Calculated properties

amorphous indium gallium zinc oxide with an atomic ratio of In:Ga:Zn = 2:1:2, O atom (neighbours Ga at 1.96 Å (which has 5 O), Zn at 2.10 Å (5 O), In at 2.13 Å (5 O), Ga at 2.20 Å (4 O); 1.94 Å from the defect) at an O vacancy (charge +1; the missing O was bonded to 1 In and 2 Ga; nearest metals Ga at 1.7 Å, Ga at 1.9 Å, In at 2.6 Å, Ga at 3.1 Å and Zn at 3.4 Å) by r2SCAN (remark: a learned potential made the glass; this form is never the stable one in HSE06) → spin-up minus spin-down s-electron count in the atomic PAW sphere 0.004 electrons, p-orbital spin population in the atom's PAW sphere 0.051 electrons
nitrogen vacancy near the SiO2/GaN(1-100) interface, 6.2 Å into the GaN from interface 2, at a site bonded to 4 Ga by HISS (remark: one site in one model; the same calculation in HSE06 missed its lab check) → Hubbard U of the defect level, U_eff, with q = +2 as the middle charge state -0.02 eV, Hubbard U of the defect level, U_eff, with q = +1 as the middle charge state 2.78 eV, Hubbard U of the defect level, U_eff, with q = 0 as the middle charge state 0.12 eV
am-Al2O3 with a surface OH concentration of 7.2 per nm², O atom (bonded to C, and to Al of the surface) of intact adsorbed EtCOOH, coverage 0.90 per nm² by r²SCAN+rVV10 (remark: one small patch, and a learned potential made the glass; the surface is metastable, as it has a lower form) → length of the O–C bond 1.24 angstrom, adsorbate–substrate bond distance d(O–Al) 1.90 angstrom, height above the topmost non-hydrogen atom of the adsorbate-free surface 0.0 angstrom
cubic AlPt in P2_13, O interstitial defect by RPBE + defect scattering theory (remark: not checked against measurements; only the initial slope, as a whole at.% may add far less; spin-orbit coupling would change it) → specific residual resistivity (dilute limit) 83.2 μΩ cm per at.%
gas-phase reaction InBr3 + H2S → InBr2(SH) + HBr by ωB97M(2)//PBE0-D3(BJ) (remark: not checked against measurements) → reaction enthalpy at 298 K 38.3 kJ mol⁻¹
the reaction CH3CHCH* → CH3CCH* + H* on Mo/Si-terminated tetragonal MoSi2(110) by RPBE//rev-vdW-DF2 → intrinsic activation energy of the surface step, from the adsorbed reactant 0.40 eV
Cl_O in amorphous In-Ga-Zn-O (In:Ga:Zn = 1:3:2), at an O site originally bonded to Ga at 1.82 Å, Ga at 1.88 Å, Zn at 1.94 Å, Fermi level at the conduction band minimum, against ½Cl2 and ½O2 by DD-PBE0 (remark: a learned potential made the glass; not checked against measurements; one site in one model; the ion has left its site, so it's more like an interstitial near a neutral vacancy) → energy required to form the defect in charge state -1 2.52 eV
gas-phase reaction BCl2(NHiPr) → BCl2 + NHiPr by r²SCAN-D4//PBE0-D3(BJ) (remark: not checked against measurements) → bond dissociation energy at 298 K (as an enthalpy) 514.5 kJ mol⁻¹
4H-SiC(0001), with one H on each top Si atom, after replacing 1.0 H per nm² by F, 0.98 nm² cell by RPBE//r²SCAN+rVV10 (remark: on the hexagonally stacked one of this polytype's two terraces; r2SCAN+rVV10 missed its lab check on level shifts) → surface-modification-induced change in vacuum level relative to the electrostatic potential at the slab center 0.18 eV
TaN in P-6m2, Ru migration by the interstitial mechanism by r2SCAN (remark: not checked against measurements) → migration energy in the (001) plane 2.10 eV, upper bound on the migration barrier for three-dimensional diffusion 3.48 eV, E_sol of Ru at the highest saddle point (μ_Ru = E_bulk) 13.66 eV
3C polytype of SiC (F-43m) in which tellurium substitutes for 1.56% of the silicon atoms (7.6×10²⁰ dopants per cm³), periodic array of neutral dopants, at the undoped r2SCAN lattice by r2SCAN (remark: not checked against measurements) → Δ(EF − E_CBM) on switching on spin-orbit coupling for the pristine host in the rigid-band approximation (RBA) at the same n-type carrier density 0.000 eV
amorphous InGaZnO4 with a low mass density of 5.53 g cm⁻³, O atom (bonded to 2 In and 1 Ga at 1.92 to 2.14 Å), defect-free, quenched sample 4 by HSE06 on r²SCAN geometries (remark: such values missed their lab check; a learned potential made the glass) → ¹⁷O quadrupolar coupling constant C_Q 5.06 MHz